Within HSE06+D3, TiSeS4 (No. 10) is found to have a volume of 20.4 Å³/atom.
Within HSE06, Ag2GaBiGeO6 (No. 5) is found to have a calculated band gap of 3.45 eV.
KGdSeS (No. 10) was studied in HSE06, where its volume equals 28.3 Å³/atom.
Mg4Ge3Se5Te2 (No. 160) (-3% isotropic strain within the (0001) plane) was studied in MACE-MPA-0 (machine-learned potential), where its energy relative to the unstrained cell equals 13.18 meV/atom and its mean in-plane stress, positive in tension equals -3.074 GPa.
HfSiO4 (No. 65) was studied in PBE0, where its calculated band gap equals 4.27 eV. As measured, HfSiO4 (amorphous) has a band gap of 6.0 eV.
H-phase Ti2AlN (-0.8% [0001] uniaxial strain) was studied in BEEF-vdW, where its density of states within about 0.2 eV of the Fermi level equals 0.477 states/eV per atom.
Hf2ZnNi3Al2 intermetallic (No. 156) was studied in PBEsol, where its volume equals 14.5 Å³/atom.
Within HSE06, bismuth fluoride (BiF3) (No. 194) (at a pressure of 10 GPa) is found to have a lattice constant a of 3.990 Å, a lattice constant c of 7.021 Å, a density of 9.125 g/cm³, a mean distance to the nearest neighbour of 2.307 Å, a shortest distance from Bi to its first shell of neighbours of 2.304 Å and a longest distance from Bi to its first shell of neighbours of 2.597 Å. Experiment gives BiF3 (phase not stated) at ambient pressure a density of 8.3 g/cm³.
Within TM, UFe4B (P6/mmm) (remark: doubtful) is found to have a density of states within about 0.4 eV of the Fermi level of 1.212 states/eV per atom, a spin polarisation near the Fermi level of -34.34 % and a largest spin moment on one atom of 1.681 μB.
Within r2SCAN, ordered Sr0.75Ca0.25O (No. 221) is found to have a volume of 16.4 Å³/atom.
Ta4Mo3 intermetallic (No. 139) (+2% [100] uniaxial strain) was studied in r2SCAN, where its lattice constant c equals 22.53 Å, its density equals 14.12 g/cm³, its mean distance to the nearest neighbour equals 2.781 Å, its shortest distance from Mo to its first shell of neighbours equals 2.769 Å, its longest distance from Mo to its first shell of neighbours equals 2.810 Å and its mean transverse strain equals -0.643 %.
Within HSE06, ordered Cs1.5Rb1.5Bi (No. 156) (+1.6% isotropic strain within the (0001) plane) is found to have a volume of 57.1 Å³/atom.
Ti8C2N3 (No. 12) (at a pressure of 3 GPa) was studied in HSE06, where its calculated band gap equals 0.00 eV.
Within PBEsol, YV2Ru3 intermetallic (No. 123) is found to have a volume of 15.1 Å³/atom.
CaIn2Sb (P4/mmm) was studied in PBEsol (remark: doubtful), where its mean Fermi velocity equals 7.539 10⁵ m/s.
Tl2VSCl5 (I4mm) was studied in PBEsol+DMFT, where its largest lasting moment of a d shell in the paramagnet equals 0.000 μB and its largest instantaneous moment of a d shell equals 1.624 μB.